Simulation summary

According to DFT-PBEsol, Ru3Pt2Ni in P3m1 has an electronic DOS in a window of about ±0.2 eV centered on the Fermi energy of 1.256 states/eV per atom, an arithmetic mean of the Voigt and Reuss shear moduli of 113.2 GPa, a Young's modulus (Voigt–Reuss–Hill average) of 301.6 GPa, a C11 of 482.2 GPa, a C12 of 218.0 GPa and a C13 of 204.3 GPa.
According to PBEsol+D3, a (001)-oriented film of AgCsCl₂ (slab thickness of about 11 Å) has a computed bandgap energy of 2.93 eV.